First-principles data

monoclinic hafnium(IV) oxide; r²SCAN; clamped-ion dielectric permittivity ε(∞): 4.54; frequency of the lowest Γ-point optical mode: 112 cm-1; highest optical phonon frequency for q → 0 including the nonanalytic term: 804 cm-1; average polar-mode frequency ⟨ω⟩: 302 cm-1; vs expt.: HfO2 (phase not stated): electronic permittivity 4 (refractive index squared)